Simulation summary

Within HSEsol, the (11-20) facet of Al<sub>2</sub>NP (space group P3m1) (thickness t = 6.9 Å) is found to have a CBM depth below vacuum of 3.46 eV.